clean amorphous InGaZnO4, surface In atom (bonded to 3 O, and to O of the adsorbate; 4.2 Å below the adsorbate-free surface's top heavy atom) beside adsorbed atomic O, 0.86 nm⁻² coverage
functional: HSE06 ΔSCF on r²SCAN+rVV10 geometries
remark: its lab check passed, but had no case like this; one small patch, and a learned potential made the glass; its calibration, in a metal, may not carry over; a bond of the surface opens
core-level In 3d5/2 binding energy (from the vacuum level of the adsorbate-free surface, calibrated to one measured line): 450.68 eV

hydroxylated bixbyite In2O3(111) surface with 3.4 bridging OH groups per nm², surface In atom (bonded to 5 O, and to S of the adsorbate; 1.4 Å below the adsorbate-free surface's top heavy atom; one of 2 alike) beside the adsorbed product of the step OH* + EtSH → SEt* + H2O, 0.56 nm⁻² coverage
functional: HSE06 ΔSCF on r²SCAN+rVV10 geometries
remark: its lab check passed, but had no case like this; its calibration, in a metal, may not carry over; the product may have lower forms
core-level In 3d5/2 binding energy (from the vacuum level of the adsorbate-free surface, calibrated to one measured line): 448.39 eV